Calculated properties

HSE06 on r²SCAN geometries predicts that an O atom (bonded to 2 In and 1 Ga; 3.17 Å from the defect) at an O vacancy holding one H (charge +1; as H on metal; the missing O was bonded to 2 In and 2 Zn; nearest metals In at 1.9 Å, In at 2.4 Å, Zn at 2.8 Å, Zn at 2.8 Å and Zn at 3.0 Å) in amorphous InGaZnO4 generated with a cooling rate of 270 K/ps (remark: such values missed their lab check; a learned potential made the glass) has a C_Q(¹⁷O) of 6.22 MHz.